Calculated properties

| Formula | Symmetry | Method | Result |
|---|---|---|---|
| tetragonal Fe5B3 | I4/mcm, tetragonal | r2SCAN | shear modulus 149 GPa; Young's modulus 367 GPa |
| tetragonal Ti2SiO6 | I-4, tetragonal | r2SCAN+rVV10 | energy of formation -3.23 eV per atom |
| GaVO4 | P3121 | HSE06 | Young's modulus in HSE06 34 GPa; shear modulus 16 GPa; bulk modulus 13 GPa; shear modulus of the softest plane and direction 9.3 GPa |
| monoclinic Ba4As2Te | Cc, monoclinic | r2SCAN+rVV10 | energy of formation -1.61 eV per atom |